Computed values

Formula  Space group  Case  Theory  Remark  Result
monoclinic TaNb5N6  Cm, monoclinic  -  PET-MAD-S 1.6 (machine-learned potential)  without LO-TO splitting  highest phonon wavenumber at q = 0 (without LO–TO splitting) 676 cm⁻¹
CoVS2Br2  -  two-dimensional (2D) nanosheet  PBE+U  -  largest on-site spin moment 1.710 Bohr magnetons